First-principles data

formula	case	theory	remark	result
SiCl4 on Mo(321)	-	detailed balance with unit sticking on r²SCAN+rVV10//rev-vdW-DF2	the same calculation in rev-vdW-DF2 missed its lab check on binding energies; some starts fell apart, so it may be short-lived	log₁₀ of the desorption rate coefficient in s⁻¹ at 200 °C 6.6; log₁₀ of the desorption rate coefficient in s⁻¹ at 300 °C 8.1; log₁₀ of the desorption rate coefficient in s⁻¹ at 400 °C 9.1
perovskite SrTiO3:Y,Al (4 Y_Sr + 4 Al_Ti per 8 f.u.)	single quasirandom supercell with P1 symmetry at zero stress, pseudocubic axes a, b, c from shortest to longest	PBEsol on r²SCAN+rVV10 geometries	not checked against measurements	average BEC of Sr along a 2.55 e; mean Sr BEC along b 2.55 e; mean Born effective charge Z*cc of Sr 2.68 e; average BEC of Y along a 3.94 e; mean Y BEC along b 4.05 e; mean Born effective charge Z*cc of Y 3.87 e
amorphous form of InGaZnO4	In atom (bonded to 6 O at 2.11 to 2.32 Å), quenched, defect-free, sample ID 3	DFT-r2SCAN	such values missed their lab check, which had only other elements; a learned potential made the glass	C_Q(¹¹⁵In) -178 MHz; EFG tensor asymmetry 0.52
solid Mn2(C4H14NSi2)4 (C4H14NSi2 has SMILES C[SiH](C)[N-][SiH](C)C)	molecular solid, P-1, 1 f.u. per primitive cell	rev-vdW-DF2	the crystal's bond lengths may be wrong, to judge by measurements	average Mn–N bond length 2.040 Å; mean bridged Mn-Mn distance 2.655 Å; min. intermol. Si-H dist. 3.25 Å; min. intermol. C-H dist. 2.91 Å; closest intermolecular H···H contact 2.37 Å